First-principles data

compound  symmetry  theory  result
BeP  C2/m, No. 12  r2SCAN meta-GGA  field gradient Vzz (Be) 0.14 ×10²¹ V/m²; field gradient's asymmetry (Be) 0.62; quadrupole coupling size (Be) 0.179 MHz; highest NQR line (Be) 0.095 MHz; field gradient Vzz (P) 8.96 ×10²¹ V/m²; field gradient's asymmetry (P) 0.02
Ba₃RhO₅  P4/mbm, No. 127  r2SCAN meta-GGA  elastic constant (C11) 110 GPa; elastic constant (C12) 48.1 GPa; elastic constant (C13) 60.9 GPa; elastic constant (C33) 146 GPa; elastic constant (C44) 17.8 GPa; elastic constant (C66) 42.5 GPa
Hf₂CoNi  P4/mmm, No. 123  r2SCAN meta-GGA  sizes of spin moments (with spin-orbit coupling, Co) 1.49 μB
SrGa4Sn2  C2/c  r2SCAN meta-GGA  absorption of a small sphere in water (400 to 700 nm) 9.5 μm²/μm³; absorption of a small sphere in water (700 to 1350 nm) 2.7 μm²/μm³